Simulation summary

Within r2SCAN+rVV10, SF₆ on clean NiSi(010) (Pnma setting, b the shortest axis) (coverage 0.89 per nm², intact) (remark: the thin slab distorts; the surface is metastable, as it has a lower form; at best metastable, as a reacted form is lower in r2SCAN+rVV10) is found to have a shortest non-bonded adsorbate F to surface Ni distance of 2.95 angstrom and a largest change in S-F bond length on adsorption of 0.007 angstrom.
BF₃ adsorbate on the clean (111) surface of nickel (coverage 1.20 per nm², intact) was studied in r2SCAN+rVV10, where its shortest non-bonded adsorbate F to surface Ni distance equals 3.00 angstrom and its largest change in B-F bond length on adsorption equals 0.005 angstrom.